DFT results

compound  case  functional  remark  saddle-point energy relative to the initial site, ZPE not included [eV]
F diffusion into the Si-terminated hexagonal MoSi2(10-11) surface  1.4 F atoms/nm², from its most stable site up to 2.15 Å deep to that 2.15 to 4.3 Å deep  rev-vdW-DF2  not checked against measurements; the saddle leads to a state with a displaced host atom; not the effective barrier, as the route passes a lower minimum that would trap the atom  0.71